Calculations on Sc6AsS5 (C2/m, #12) with r2SCAN meta-GGA yield a lattice constant a of 6.437 Å, a lattice constant b of 11.14 Å, a lattice constant c of 6.441 Å, a density of 3.849 g/cm³, a mean distance to the nearest neighbour of 2.616 Å and a β of the conventional cell of 109.5 °. With r2SCAN meta-GGA, we obtain for a (010)-oriented TiBi2 surface (Fddd, #70) (film thickness 10.1 Å) a surface energy of 0.74 J/m2. With HSE06 hybrid DFT, we obtain for a (100)-oriented CaZn2GaAl surface (Imm2, #44) (film thickness 12.2 Å) a work function of 3.98 eV. Calculations on the (100) surface of RbNa2SbO4 (I-42m) (5.9 Å film) with HSE12s yield a theoretical band gap of 4.61 eV. Calculations on Os2O2Br3Cl (C2, #5) with MACE-MPA-0 (machine-learned potential) (remark: doubtful: it includes the strain energy of another functional's geometry) yield an energy of mixing from OsOCl2 and OsOBr2 in the Immm structure of -2.201 meV/atom. With HSE12s, we obtain for FeIr4Al3 (P4/mmm, #123) a density of states within about 0.4 eV of the Fermi level of 0.177 states/eV per atom, a spin polarisation near the Fermi level of 42.37 % and a largest spin moment on one atom of 3.881 μB. Calculations on a (101)-oriented CoPd4Al5 surface (P4/mmm, #123) (film thickness 11.6 Å) with HSE12s (remark: doubtful) yield a work function of 4.39 eV. Calculations on a neutral native carbon interstitial (C_i) in Ta2VMoC2 (P3m1, #156) (supercell size: 24 atoms, reference: pure elements) with HSE06 hybrid DFT (remark: doubtful: it includes the strain energy of another functional's geometry) yield a formation energy of -0.17 eV. With r2SCAN meta-GGA, we obtain for Pt8CuAg (P4/m, #83) a bulk modulus of 238 GPa. With r2SCAN meta-GGA, we obtain for TaMoNiAl (F-43m, #216) a lattice constant a of 6.166 Å, a density of 10.27 g/cm³, a mean distance to the nearest neighbour of 2.670 Å and a shortest distance between two atoms of 2.670 Å. Calculations on a (110)-oriented AuCu3 surface (Pmmm, #47) (film thickness 8.6 Å) with MS0 yield a theoretical band gap of 0.00 eV. As measured, bulk AuCu3 (Fm-3m) has a band gap of 0 eV (a metal, no gap). With r2SCAN meta-GGA, we obtain for Co5Pd (P-3m1) a lattice constant a of 2.551 Å, a lattice constant c of 12.39 Å, a density of 9.542 g/cm³, a mean distance to the nearest neighbour of 2.479 Å and a shortest distance between two atoms of 2.457 Å. With MACE-MPA-0 (machine-learned potential), we obtain for neutral antisite tantalum on the molybdenum sublattice (TaMo) (site 2 of 4) in TaMo3 (P4/mmm, #123) (32-atom host supercell, Mo-rich regime) a formation energy of 0.02 eV. Calculations on a (111)-oriented Sc2Rh6B surface (Fm-3m, #225) (film thickness 9.1 Å) with DFT (PBEsol) yield a work function of 4.71 eV. Calculations on CoPt8 (I4/mmm) with DFT (PBEsol) yield a volume of 14.6 Å³/atom. With HSE06 hybrid DFT, we obtain for Pt2Cu3 (P42/m) (remark: doubtful: it includes the strain energy of another functional's geometry) a formation energy of -0.15 eV/atom.